Ba2ZnH6 [Fm-3m] was studied in r2SCAN meta-GGA, where its enthalpy of formation equals -0.48 eV/atom.
Within r2SCAN meta-GGA, SbO₂F [C2/c] is found to have an enthalpy of formation of -1.69 eV/atom.
Within r2SCAN meta-GGA, SnCrZnSe₄ [Imma] is found to have an enthalpy of formation of -0.63 eV/atom.
Within r2SCAN meta-GGA, W₃V₈Nb [P3m1] is found to have an enthalpy of formation of -0.04 eV/atom.
SrAu10Ge2 [Fmmm] was studied in r2SCAN meta-GGA, where its enthalpy of formation equals -0.13 eV/atom.
TaTi₂Ge₆ [C222] was studied in r2SCAN meta-GGA, where its enthalpy of formation equals -0.34 eV/atom.
Within r²SCAN+rVV10, C16H14N4O2S [P-1] is found to have an enthalpy of formation of -0.06 eV/atom.
Ru₂GdSi₂ [I4/mmm] was studied in r2SCAN meta-GGA, where its enthalpy of formation equals -0.94 eV/atom.
Cs₃O₃N [I4cm] was studied in r2SCAN meta-GGA, where its enthalpy of formation equals -1.04 eV/atom.
Zn₄NiMg₅ [P4/mmm] was studied in r2SCAN meta-GGA, where its enthalpy of formation equals -0.08 eV/atom.
Within r2SCAN meta-GGA, Hf4Ti2In3N3 [C2/c] is found to have an enthalpy of formation of -1.15 eV/atom.
Within r²SCAN+rVV10, PuMg₂Rb₃Cl₉ [P3̄m1] is found to have an enthalpy of formation of -2.27 eV/atom.
Within r²SCAN+rVV10, LaSrAsO [Pmc2₁] is found to have an enthalpy of formation of -2.32 eV/atom.
Within r2SCAN meta-GGA, Ti₂PaCeO₈ [I4̄] is found to have an enthalpy of formation of -3.59 eV/atom.
potassium tetrathiovanadate (K₃VS₄) [Pnma] was studied in r²SCAN+rVV10, where its enthalpy of formation equals -1.39 eV/atom.
Y4Pd12In [Im-3m] was studied in r2SCAN meta-GGA, where its enthalpy of formation equals -0.84 eV/atom.
Within r²SCAN+rVV10, Sn₃SeS₂ [Immm] is found to have an enthalpy of formation of -0.43 eV/atom.
ZrOTe [P4/nmm] was studied in r²SCAN+rVV10, where its enthalpy of formation equals -2.41 eV/atom.
Within r2SCAN meta-GGA, Pt₉NbY₂ [P4/mmm] is found to have an enthalpy of formation of -0.96 eV/atom.
Within r2SCAN meta-GGA, TiNi7 [Fm-3m] is found to have an enthalpy of formation of -0.15 eV/atom.
Ca3ZnP [Pnma] was studied in r²SCAN+rVV10, where its enthalpy of formation equals -0.71 eV/atom.
Co₉Mg₂Y [R3̄m] was studied in r2SCAN meta-GGA, where its enthalpy of formation equals -0.03 eV/atom.
Sn₂Ni₂Nd [I4/mmm] was studied in r2SCAN meta-GGA, where its enthalpy of formation equals -0.50 eV/atom.
Within r2SCAN meta-GGA, Cs₃B₁₂H₁₂Br [R3̄m] is found to have an enthalpy of formation of -0.55 eV/atom.